## Na7O2I2Cl (space group I4/mmm)
r2SCAN results
distance to the next valence band: 0.00 eV

## CaAu2Ge (space group Cmcm)
r2SCAN results
formation energy: -0.57 eV/atom